DFT results

a RbAgO2(100) slab [C2/c] (t_film = 16.3 Å) was studied in vdW-DF-C09 (remark: doubtful: it includes the strain energy of another functional's geometry), where its specific surface energy equals 0.6 J m⁻².